rhombohedral BaTiO3 (space group R3m) was studied in r2SCANh, where its net spin moment equals 0.00 Bohr magnetons per atom.